Hf0.5Zr0.5O2 (polar orthorhombic, No. 29) doped with Y and Ta on 6.25% and 6.25% of the cation sites respectively, film orientation (001), biaxial strain 0%, alloy model: one Hf14Zr14Y2Ta2O64 SQS, domain state: single, tensor axes: 1 = long axis, 3 = P direction from the fluorite reference
functional: DFT-LDA
remark: not checked against measurements
piezoelectric tensor component e33: -1.63 C m⁻²
piezoelectric tensor component e31: -1.27 C m⁻²
piezoelectric tensor component e32: -1.49 C m⁻²
piezoelectric tensor component e15: -0.16 C m⁻²
piezoelectric tensor component e24: 0.77 C m⁻²

Cl-covered Si(001)-2×1, with one P atom just under the site, reaction H2(g) + Cl* → H* + HCl(g) (exchange with a surface group; the two bonds swap partners) at a surface Si atom, 2.36 nm² cell
functional: r2SCAN+rVV10
R(H-Si) in the transition-state geometry, new bond: 1.72 Å
R(H-Cl) in the transition-state geometry, new bond: 1.76 Å
R(H-H) in the transition-state geometry, bond broken: 0.88 Å
transition-state interatomic distance of the Si–Cl bond broken in the reaction: 2.71 Å
lower bound on the magnitude of the imaginary frequency at the transition state: 641 1/cm

monoclinic (P21/c) Hf0.5Zr0.5O2 with Sc on 3.12% of the cation sites and P on 3.12% of the cation sites, stress-free, one quasi-random Hf15Zr15ScPO64 cell
functional: r2SCAN+rVV10
remark: not checked against measurements
computed E_g (counting any defect levels): 4.3 eV

amorphous Al2O3 with 7.2 OH per nm², reaction O-H* + MoCp2H2 → O-MoH2(C5H5)* + CpH (MoCp2H2 = bis(cyclopentadienyl)dihydridomolybdenum) at a full inhibitor layer of acetic acid (bound by AcOH + OH* → C2H3O2* + H2O; 5.4 per nm²), less one molecule per cell,, 1.11 nm² cell
functional: HSE06-D3(BJ)//r2SCAN+rVV10
remark: not checked against measurements; one patch of a glass that a learned potential made; the reference layer relaxed to a lower form; the slab has a lower form
adsorbed-product state energy with respect to the isolated reactants: 2.41 eV

vacancy-compensated P42/nmc HfO2 with 6.25 cation% La and 1.56% of the O sites empty (dopants filling adjacent cation layers in sequence, layer normal along c of the polar phase), variable-cell relaxation to zero stress, Hf30La2O63 supercell
functional: r2SCAN+rVV10
remark: the tetragonal cell is distorted, and is tetragonal only on average
crystal volume per cation-sublattice site: 33.56 Å³

5-layer stack of MoS2 in AbA BcB CaC AcA CaC stacking, site order: bottom to top, uppercase = anion
functional: DFT-LDA
remark: not checked against measurements; the LDA lacks long-range dispersion
interlayer E_bind (per interface): 12.73 meV/Å²

cobalt at the coincidence-lattice interface between Cu(111) and the C-terminated (-1-1-1) face of cubic 3C-SiC, area per solute 0.72 nm², supercell with 13:9 surface cells, rotation angle 13.9°, in-plane strains in SiC of -1.4% and -1.4%
functional: r2SCAN meta-GGA
remark: not checked against measurements; an idealized interface, with no sites tried inside the SiC; may not be fully relaxed
free-surface segregation energy of a solute from a substitutional site in bulk Cu to the Cu fracture surface (negative if bound): 0.01 eV

clean W(110), reaction HfCl4 → HfCl3* + Cl* at a full inhibitor layer of hexafluoroacetylacetone (enol) (bound by Hhfac → C5HO2F6* + ½ H2; 2.0 per nm²), less one molecule per cell,, cell footprint 1.48 nm²
functional: r2SCAN+rVV10
remark: not checked against measurements
E_TS relative to the separated reactants: -2.53 eV
shift of the transition-state energy by the inhibitor, inhibited less uninhibited surface, each at its best site: 0.49 eV
adsorbed-product state energy with respect to the isolated reactants: -2.75 eV